Computed values

Formula & Symmetry & Theory & States at the Fermi level per eV per atom of its element (Bi 6s) & States at the Fermi level per eV per atom of its element (Bi 6p) & States at the Fermi level per eV per atom of its element (Sb 5s) & States at the Fermi level per eV per atom of its element (Sb 5p) & States at the Fermi level per eV per atom of its element (Se 4p) \\
\hline
Bi2SbSe4 & C2/m, #12 & r²SCAN+rVV10 & 0.007 & 0.33 & 0.007 & 0.70 & 0.089 \\